formula, case, method, remark, length of the new Si-F bond in the product [Å], length of the new N-H bond in the product [Å]
β-Si₃N₄(0001) with a mixed termination of 6.0 NH and 6.0 Cl per nm², "etch step (*N)2SiCl2 + HF(g) → (*N)SiCl2F + *NH (HF breaking the Si-N back bond; once the site has reacted with 1 HCl; the site also has a dative bond to *NH2), cell area 1.50 nm²", r²SCAN+rVV10, includes the relief of any strain from the step before; other bonds change too, 1.60, 1.01